First-principles data

[HSE] GaAs (gallium(III) arsenide), nearest-neighbor B(Ga)–V(As) pair, charge 0, spin 1/2, about Cs symmetry, nucleus: As with 4 Ga at 2.44 to 2.50 Å, 6.59 Å from the atom with the most spin, mean of 2 alike (remark: this charge is never the stable one; the isotropic part lacks core polarization; in a test radical the isotropic part was over 25% off the all-electron value): isotropic part of the ⁷⁵As hyperfine interaction = 46.1 MHz, ⁷⁵As anisotropic hyperfine constant b (A∥ = a + 2b) = 1.66 MHz